Calculated properties

Calculations on CuMnTaO6 (P42nm) with r²SCAN+U yield an average volume per atom of 10 Å3/atom.